According to TM, orthorhombic Al3GaPAsSb2 (Amm2) has an electron effective mass m* of 0.13 m0. At the DFT-r2SCAN level, monoclinic SrZnB2O5 (C2) shows an electron effective mass m* of 0.50 m0.